First-principles data

When the (10-1) face of V$_2$Se$_3$ (vanadium selenide) in P2$_1$/m (Se-terminated, with Se and VSe beneath) is calculated with DFT-r2SCAN, the outward shift δz of outer Se atoms with respect to mid-slab is 0.02 Å. When the (110) face of intermetallic La$_2$NiRh$_2$ in Cmce (terminated by a half-occupied layer of Ni, with LaRh beneath) is calculated with DFT-r2SCAN, the outward shift δz of outer Ni atoms with respect to mid-slab is -0.61 Å. We ran r2SCAN+rVV10 on the (130) surface of BaLaAgTe2S in Cmcm (ending in Ag over S) and found that its outward shift δz of outer Ag atoms with respect to mid-slab is -0.63 Å. We ran DFT-r2SCAN on the (112) face of intermetallic CeCoIn$_5$ in P4/mmm (terminated by 2 In, with CeCoIn beneath) and found that its outward shift δz of outer In atoms with respect to mid-slab is 0.12 Å. When the (001) surface of BaMn2P2 in I4/mmm (ending in half a plane of Ba over P) is calculated with DFT-r2SCAN (remark: The ionisation energy lies outside the usual range, so it may be wrong), the outward shift δz of outer Ba atoms with respect to mid-slab is -0.47 Å. When the (100) surface of UPt4Au in F-43m (ending in half a plane of U over 2 Pt) is calculated with DFT-r2SCAN, the outward shift δz of outer U atoms with respect to mid-slab is -0.46 Å. When the (10-10) surface of Dy3CoGaSe7 in P63 (ending in half a plane of Co over Se, Se, Se, Dy, Dy, Se, GaSe, Dy, Se, Se, Se, Se, Dy, GaSe, Se, Dy, Dy, Se, Se, Se and 2 Co) is calculated with DFT-r2SCAN, the outward shift δz of outer Co atoms with respect to mid-slab is -0.82 Å. When the (10-12) face of CrB$_2$ (chromium boride) in P6$_3$/mmc (Cr-terminated, with B beneath) is calculated with DFT-r2SCAN, the outward shift δz of outer Cr atoms with respect to mid-slab is -0.23 Å.